- triclinic Lu₄B₃C₄ in P1̄, r2SCAN structure, axes a < b < c: r2SCAN meta-GGA product ρλ of resistivity and mean free path (constant mean free path, from the conductivity's mean over directions) 24.9 ×10⁻¹⁶ Ω m²
- RbGa7 in R-3m, r2SCAN structure: LAK product ρλ of resistivity and mean free path (constant mean free path, along a) 38.9 ×10⁻¹⁶ Ω m², product ρλ of resistivity and mean free path (constant mean free path, along c) 311 ×10⁻¹⁶ Ω m², product ρλ of resistivity and mean free path (constant mean free path, from the conductivity's mean over directions) 54.9 ×10⁻¹⁶ Ω m²
- CsCl-type AuCd, r2SCAN structure: r2SCAN meta-GGA (remark: the lattice has imaginary phonons at 295 K in one or more functionals) product ρλ of resistivity and mean free path (constant mean free path) 9.29 ×10⁻¹⁶ Ω m²
- stannite Cu₂HgSnTe₄, r2SCAN structure: r2SCAN meta-GGA (remark: without dispersion, so weakly bound layers or chains may lie too far apart; its Fermi surface is small, so slight doping could change this greatly; it has a gap, or nearly one, in some functional, so may be no metal) product ρλ of resistivity and mean free path (constant mean free path, along a) 883 ×10⁻¹⁶ Ω m², product ρλ of resistivity and mean free path (constant mean free path, along c) 953 ×10⁻¹⁶ Ω m², product ρλ of resistivity and mean free path (constant mean free path, from the conductivity's mean over directions) 905 ×10⁻¹⁶ Ω m²
- CsCl-type RuAl: RPBE (remark: not checked against measurements) product ρλ of resistivity and mean free path (constant mean free path) 5.72 ×10⁻¹⁶ Ω m²
- YZnGe in P63/mmc, r2SCAN structure: r2SCAN with spin–orbit coupling product ρλ of resistivity and mean free path (constant mean free path, along a) 33.9 ×10⁻¹⁶ Ω m², product ρλ of resistivity and mean free path (constant mean free path, along c) 57.2 ×10⁻¹⁶ Ω m², product ρλ of resistivity and mean free path (constant mean free path, from the conductivity's mean over directions) 39.2 ×10⁻¹⁶ Ω m²
- KAu4In2 in I4/mcm, r2SCAN structure: GGA-PBEsol product ρλ of resistivity and mean free path (constant mean free path, along a) 28.4 ×10⁻¹⁶ Ω m², product ρλ of resistivity and mean free path (constant mean free path, along c) 10.5 ×10⁻¹⁶ Ω m², product ρλ of resistivity and mean free path (constant mean free path, from the conductivity's mean over directions) 18.2 ×10⁻¹⁶ Ω m²
- ThCr2Si2-type SrRh₂As₂, r2SCAN structure: LAK product ρλ of resistivity and mean free path (constant mean free path, along a) 14.1 ×10⁻¹⁶ Ω m², product ρλ of resistivity and mean free path (constant mean free path, along c) 17.0 ×10⁻¹⁶ Ω m², product ρλ of resistivity and mean free path (constant mean free path, from the conductivity's mean over directions) 15.0 ×10⁻¹⁶ Ω m²
- tetragonal Hf₂Ni in I4/mcm, r2SCAN structure: GGA-PBEsol product ρλ of resistivity and mean free path (constant mean free path, along a) 23.8 ×10⁻¹⁶ Ω m², product ρλ of resistivity and mean free path (constant mean free path, along c) 19.1 ×10⁻¹⁶ Ω m², product ρλ of resistivity and mean free path (constant mean free path, from the conductivity's mean over directions) 22.0 ×10⁻¹⁶ Ω m²
- alpha-Tl, r2SCAN structure: r2SCAN meta-GGA product ρλ of resistivity and mean free path (constant mean free path, along a) 13.2 ×10⁻¹⁶ Ω m², product ρλ of resistivity and mean free path (constant mean free path, along c) 8.85 ×10⁻¹⁶ Ω m², product ρλ of resistivity and mean free path (constant mean free path, from the conductivity's mean over directions) 11.3 ×10⁻¹⁶ Ω m²
- maslovite (BiPtTe), r2SCAN structure: r2SCAN meta-GGA (remark: without dispersion, so weakly bound layers or chains may lie too far apart) product ρλ of resistivity and mean free path (constant mean free path) 19.5 ×10⁻¹⁶ Ω m²
- LiTl in Pm-3m, r2SCAN structure: r2SCAN with spin–orbit coupling product ρλ of resistivity and mean free path (constant mean free path) 10.9 ×10⁻¹⁶ Ω m²